First-principles data

With transition-state theory on optB88-vdW//r2SCAN+rVV10, we obtain for bis(cyclopentadienyl)cobalt adsorbed on a full inhibitor layer of aniline (bound by aniline → C6H6N* + ½ H2; 1.9 per nm²), less one molecule per cell, on clean Ru(0001) surface (cell footprint 1.57 nm²) (remark: not checked against measurements; with estimated vibrations) an Arrhenius parameter E_a of molecular desorption at 250 °C of 1.29 eV, a log10 of the rate constant for non-dissociative desorption in s⁻¹ at 150 °C of 2.5, a log10 of the rate constant for non-dissociative desorption in s⁻¹ at 250 °C of 5.4 and a log10 of the rate constant for non-dissociative desorption in s⁻¹ at 350 °C of 7.4. Calculations on (cyclopentadienyl)indium adsorbed on a full inhibitor layer of (dimethylamino)trimethylsilane (bound by SiMe3(NMe2) + H* → SiC3H9* + C2H7N; 2.5 per nm²), less one molecule per cell, on amorphous HfO₂ with 6.7 OH/nm² (cell footprint 1.19 nm²) with transition-state theory on ωB97M-V//r2SCAN+rVV10 (remark: not checked against measurements; one patch of a glass that a learned potential made; with estimated vibrations) yield an Arrhenius parameter E_a of molecular desorption at 250 °C of 0.74 eV, a log10 of the rate constant for non-dissociative desorption in s⁻¹ at 150 °C of 7.3, a log10 of the rate constant for non-dissociative desorption in s⁻¹ at 250 °C of 9.0 and a log10 of the rate constant for non-dissociative desorption in s⁻¹ at 350 °C of 10.1. With transition-state theory on r2SCAN+rVV10, we obtain for HfCl4 adsorbed on a full inhibitor layer of imidazole (bound by imidazole → C3H3N2* + ½ H2; 6.1 per nm²), less one molecule per cell, on clean W(110) surface (cell footprint 1.48 nm²) (remark: not checked against measurements; the inhibitors move aside, over an unknown barrier; with estimated vibrations) an Arrhenius parameter E_a of molecular desorption at 250 °C of 1.40 eV, a lg(A/s⁻¹) for desorption of the undissociated molecule, T = 250 °C of 18.3, a log10 of the rate constant for non-dissociative desorption in s⁻¹ at 150 °C of 1.6, a log10 of the rate constant for non-dissociative desorption in s⁻¹ at 250 °C of 4.8 and a log10 of the rate constant for non-dissociative desorption in s⁻¹ at 350 °C of 7.0. Calculations on H2 adsorbed on a full inhibitor layer of butyltrihydroxysilane (bound by Si(nBu)(OH)3 → SiC4H11O3* + H*; 2.8 per nm²) on SiOCH model surface of methylated a-SiO₂ (2.8 Si-CH₃/nm², 1.4 OH/nm²) (cell footprint 1.45 nm²) with transition-state theory on rev-vdW-DF2//r2SCAN+rVV10 (remark: r2SCAN+rVV10 missed its lab check on layers' densities and losses; one patch of a glass that a learned potential made; the slab may have a lower form) yield an Arrhenius parameter E_a of molecular desorption at 250 °C of 0.00 eV, a log10 of the rate constant for non-dissociative desorption in s⁻¹ at 150 °C of 12.3, a log10 of the rate constant for non-dissociative desorption in s⁻¹ at 250 °C of 12.4, a log10 of the rate constant for non-dissociative desorption in s⁻¹ at 350 °C of 12.4 and a log10 of the rate constant for non-dissociative desorption in s⁻¹ at 450 °C of 12.3. With transition-state theory on optB88-vdW//r2SCAN+rVV10, we obtain for MoO2Br2 adsorbed on a full inhibitor layer of butanethiol (bound by BuSH → C4H9S* + ½ H2; 5.9 per nm²) on clean Mo(110) surface (cell footprint 1.54 nm²) (remark: not checked against measurements; it binds more strongly between the inhibitors; rates may be too high at low temperature; the adsorbed precursor is ionized, so this holds only at about one per cell; with estimated vibrations) an Arrhenius parameter E_a of molecular desorption at 400 °C of 0.68 eV, a log10 of the rate constant for non-dissociative desorption in s⁻¹ at 250 °C of 10.4, a log10 of the rate constant for non-dissociative desorption in s⁻¹ at 400 °C of 11.9 and a log10 of the rate constant for non-dissociative desorption in s⁻¹ at 550 °C of 12.8. Calculations on WCl5 adsorbed on a full inhibitor layer of bis(dimethylamino)dimethylsilane (bound by SiMe2(NMe2)2 + H* → SiC4H12N* + C2H7N; 1.8 per nm²) on amorphous Al₂O₃ with 7.2 OH/nm² (cell footprint 1.11 nm²) with transition-state theory on r2SCAN+rVV10 (remark: not checked against measurements; it binds more strongly between the inhibitors; one patch of a glass that a learned potential made; rates may be too high at low temperature; the slab has a lower form; with estimated vibrations) yield an Arrhenius parameter E_a of molecular desorption at 400 °C of 0.93 eV, a lg(A/s⁻¹) for desorption of the undissociated molecule, T = 400 °C of 18.7, a log10 of the rate constant for non-dissociative desorption in s⁻¹ at 250 °C of 9.7, a log10 of the rate constant for non-dissociative desorption in s⁻¹ at 400 °C of 11.7 and a log10 of the rate constant for non-dissociative desorption in s⁻¹ at 550 °C of 13.0. With transition-state theory on optB88-vdW//r2SCAN+rVV10, we obtain for bis(ethylcyclopentadienyl)ruthenium adsorbed on a full inhibitor layer of imidazole (bound by imidazole → C3H3N2* + ½ H2; 6.1 per nm²) on clean Cu(111) surface (cell footprint 1.48 nm²) (remark: not checked against measurements; with estimated vibrations) an Arrhenius parameter E_a of molecular desorption at 250 °C of 0.73 eV, a log10 of the rate constant for non-dissociative desorption in s⁻¹ at 150 °C of 9.5, a log10 of the rate constant for non-dissociative desorption in s⁻¹ at 250 °C of 11.2 and a log10 of the rate constant for non-dissociative desorption in s⁻¹ at 350 °C of 12.3. With transition-state theory on optB88-vdW//r2SCAN+rVV10, we obtain for MoCl5 adsorbed on a full inhibitor layer of phenol (bound by phenol → C6H5O* + ½ H2; 5.6 per nm²) on bare TiN(100) (1.78 nm² cell) (remark: not checked against measurements; its electronic state is in doubt; the adsorbed precursor is ionized, so this holds only at about one per cell; with estimated vibrations) an Arrhenius parameter E_a of molecular desorption at 400 °C of 1.14 eV, a log10 of the rate constant for non-dissociative desorption in s⁻¹ at 250 °C of 5.8, a log10 of the rate constant for non-dissociative desorption in s⁻¹ at 400 °C of 8.3 and a log10 of the rate constant for non-dissociative desorption in s⁻¹ at 550 °C of 9.9.